Computed values

compound; space group; method; remark; magnetic moment [μ_B/atom]
tetragonal Ni6SiSe4; I4/mmm; r2SCAN+rVV10; the magnetic order is undecided; 0.0
KMgScSe3; R3m; r2SCAN+rVV10; -; 0.0
tetragonal NaBeP; P4/nmm; r2SCANh; -; 0.0
La3Cu3As4; R-3m; r2SCAN+rVV10; -; 0.0
Mn3GaN; R-3m; PBE; -; 0.0
monoclinic RuRh4Ga5; C2/m; r2SCAN; -; 0.0
trigonal CsAu3Te2; P-3m1; HSEsol; -; 0.0
tetragonal TiSCl; I-4m2; r2SCAN; -; 0.0
BaThO3; Imma; PBE0; -; 0.0
orthorhombic Cu13Ti5Se16; Fmm2; r2SCAN+rVV10; the magnetic order is undecided; 0.0
orthorhombic NaAl(CO3)(OH)2 (sodium aluminum carbonate hydroxide); Imma; r2SCAN+rVV10; -; 0.0
cubic RbSr2Tl; Fm-3m; r2SCAN; -; 0.0
Li4Cu3S4; P3m1; r2SCAN; -; 0.0
tetragonal Li4BN2(N3); P4/mmm; r2SCAN+rVV10; -; 0.0
tetragonal Rb2NiPtF6; I4/mmm; r2SCAN+U; -; 0.0
tetragonal K2FeP2O7; P-42_1m; r2SCAN+U; the magnetic order is undecided; 0.0
LuThPt2; Amm2; r2SCAN; -; 0.0
hexagonal sodium bismuthide; P6_3/mmc; r2SCAN; -; 0.0
trigonal EuInGeH; P3m1; r2SCAN; -; 1.8
triclinic (PH3Cl2)(ICl); P-1; r2SCAN+D4; -; 0.0
monoclinic Tl3Hg2ScO3; P2_1/m; r2SCAN+rVV10; -; 0.0
ScTaOs2; Fm-3m; r2SCAN; -; 0.0
TaB4; P4/mbm; PBE; -; 0.0
trigonal RaCd2As2; P-3m1; HSEsol; -; 0.0
orthorhombic ZrCuB; Cmcm; r2SCAN; -; 0.0
monoclinic Fe3VO6; C2; r2SCAN+U; -; 0.2
monoclinic AlNb3O6; C2/m; r2SCAN; -; 0.0
trigonal Y3AlI3; P-31m; r2SCAN; -; 0.0
orthorhombic PbBiO2I (lead bismuth oxyiodide); Pnma; r2SCAN+rVV10; -; 0.0
orthorhombic CuInSe2 (copper indium diselenide); Pna2_1; r2SCAN; -; 0.0
tetragonal Ti4Fe4H; I4/mmm; r2SCAN; -; 0.3
NiSnS; P213; PBE; -; 0.0